First-principles data

Within PBE0-D3(BJ)//ωB97X-D3(BJ), the gas-phase ion-pair formation e⁻ + HfH(NMe2)2 → HfH(NMe2)⁺ + NMe2⁻ + e⁻ (remark: not checked against measurements) is found to have a thermochemical onset at 0 K of 9.78 eV.

Within ωB97M-V//ωB97X-D3(BJ), the gas-phase ion-pair formation e⁻ + Re(OH)4 → Re(OH)3⁺ + OH⁻ + e⁻ (remark: not checked against measurements; a ground state's spin is unsure) is found to have a thermochemical onset at 0 K of 9.24 eV.

the reaction ZrF$_2$(OH)(g) + e⁻ → ZrF(OH)⁻(g) + F(g) was studied in B2GP-PLYP-D3(BJ)//ωB97X-D3(BJ) (remark: not checked against measurements), where its thermochemical onset at 0 K equals 6.13 eV.

the gas-phase dissociative ionization e⁻ + Ta(iPr)Cl4 → TaCl4 + iPr⁺ + 2 e⁻ was studied in r2SCAN-D4//ωB97X-D3(BJ) (remark: not checked against measurements), where its thermochemical onset at 0 K equals 9.38 eV.

Within ωB97M-V//ωB97X-D3(BJ), the gas-phase dissociative electron attachment e⁻ + Hf(OMe)4(OH2) → Hf(OMe)3(OH2)⁻ (as loosely held pieces) + OCH3 (remark: not checked against measurements) is found to have a thermochemical onset at 0 K of 4.80 eV.

B(PH$_3$)⁺ formation from gas-phase BCl(PH$_3$) (e⁻ + BCl(PH$_3$) → B(PH$_3$)⁺ + Cl + 2e⁻) was studied in CCSD(T)//ωB97X-D3(BJ) (remark: not checked against measurements; a ground state's spin is unsure; the neutral has a lower form), where its thermochemical onset at 0 K equals 11.54 eV.

Within CCSD(T)//ωB97X-D3(BJ), the gas-phase dissociative ionization e⁻ + PFBr2 → PBr2⁺ + F + 2 e⁻ (remark: not checked against measurements) is found to have a thermochemical onset at 0 K of 13.27 eV.

the gas-phase dissociative ionization e⁻ + SiH3(dmp) → SiH2(dmp)⁺ + H + 2 e⁻ (dmp: 3-dimethylaminopropyl) was studied in r2SCAN-D4//ωB97X-D3(BJ) (remark: not checked against measurements), where its thermochemical onset at 0 K equals 7.97 eV.

Within B2GP-PLYP-D3(BJ)//ωB97X-D3(BJ), the gas-phase dissociative electron attachment e⁻ + MoCp2H2 → MoCp2H + H⁻ (remark: not checked against measurements) is found to have a thermochemical onset at 0 K of 2.38 eV.

the gas-phase ionizing electron–(CF$_3$)$_2$CHOH collision yielding H + CF$_3$CH(O)CF$_3$⁺ + 2e with the ion in a rearranged structure (parent molecule: hexafluoroisopropanol) was studied in CCSD(T)//ωB97X-D3(BJ), where its thermochemical onset at 0 K equals 12.84 eV.

Within ωB97M-V//ωB97X-D3(BJ), the gas-phase ion-pair formation e⁻ + ZrF4(NCMe) → ZrF4⁻ + MeCN⁺ + e⁻ (NCMe: acetonitrile) (remark: not checked against measurements) is found to have a thermochemical onset at 0 K of 12.07 eV.

Br⁻ formation from gaseous CFBrI by electron-induced ion-pair dissociation, leaving CFI⁺ was studied in ωB97M-V//ωB97X-D3(BJ) (remark: not checked against measurements), where its thermochemical onset at 0 K equals 8.06 eV.

the gas-phase dissociative electron attachment e⁻ + GeMe2Cl2 → GeMeCl2⁻ + CH3 was studied in CCSD(T)//ωB97X-D3(BJ) (remark: not checked against measurements), where its thermochemical onset at 0 K equals 0.53 eV.

Within B2GP-PLYP-D3(BJ)//ωB97X-D3(BJ), the appearance of I⁺ from gaseous GeCl$_3$I under electron impact (co-products: GeCl$_3$ + 2 e⁻) (remark: not checked against measurements) is found to have a thermochemical onset at 0 K of 12.83 eV.

Si(NH$_3$)⁺ formation from gas-phase SiF(NH$_3$) (e⁻ + SiF(NH$_3$) → Si(NH$_3$)⁺ + F + 2e⁻) was studied in B2GP-PLYP-D3(BJ)//ωB97X-D3(BJ) (remark: not checked against measurements), where its thermochemical onset at 0 K equals 12.22 eV.

Within CCSD(T)//ωB97X-D3(BJ), the gas-phase dissociative electron attachment e⁻ + RuO2(OH)2 → RuO2(OH)⁻ + OH (remark: not checked against measurements; some of this molecule's thresholds have a large triples correction) is found to have a thermochemical onset at 0 K of 0.00 eV.